First-principles data

vdW-DF2 gives H5AsCl2 (Imm2) (remark: without LO-TO splitting) a highest Γ-point phonon frequency of 2120 cm⁻¹.